| Compound | System | Functional | Remark | Mean static electronic polarizability [Å³] |
|---|---|---|---|---|
| gaseous TaOI2 | name: diiodooxotantalum | ωB97M-V without VV10//ωB97X-D3(BJ) | not checked against measurements | 16.7 |